Task: estimate the r2SCAN+rVV10 result for tris(dimethylamino)(methyl)silane adsorbed on bare W(110) slab (simulation cell cross-section 1.13 nm²).
Answer: shortest nitrogen–tungsten distance, from the molecule to the surface 2.30 Å, maximum adsorption-induced Si–N bond stretching in the molecule 8 % and Bader net charge of the adsorbate -0.33 e